Computed values

CuCo (space group P3m1)
functional: DFT-LDA
net magnetic moment: 0.80 μB/atom

MnCoPtPd (space group Pmm2), -1% uniaxial strain along [100]
functional: DFT (PBE)
net magnetic moment: 0.00 μB/atom

NiGa<sub>2</sub>S<sub>4</sub> (space group C2/m), +1.5% [010] uniaxial strain, lateral dimensions fixed
functional: rev-vdW-DF2
net magnetic moment: 0.00 μB/atom

Fe<sub>2</sub>CoPtB<sub>2</sub> (space group Fmm2)
functional: DFT-LDA
remark: doubtful
net magnetic moment: 0.71 μB/atom

CsMnCrF<sub>6</sub> (space group Imma)
functional: DFT (r2SCAN)
net magnetic moment: 0.89 μB/atom

FeAu2SiS4, sheet
functional: DFT (PBE)
net magnetic moment: 0.50 μB/atom

Sr<sub>2</sub>CrV<sub>2</sub>O<sub>9</sub> (space group Cc)
functional: PBE+U
net magnetic moment: 0.14 μB/atom

Ni<sub>2</sub>MnGa (space group Fm-3m)
functional: DFT (PBEsol)
net magnetic moment: 0.99 μB/atom
experimental value: saturation moment per atom 1.04 μB

VNiSi (space group F-43m)
functional: DFT-LDA
net magnetic moment: 0.30 μB/atom

Zr2MnP2 (space group P63/mmc)
functional: DFT (PBE)
net magnetic moment: 0.19 μB/atom

VMoO5 (space group Amm2)
functional: hybrid DFT (HSE06)
net magnetic moment: 0.13 μB/atom

Rb2Cr2Sb2O7 (space group C2/m)
functional: PBE+U
net magnetic moment: 0.00 μB/atom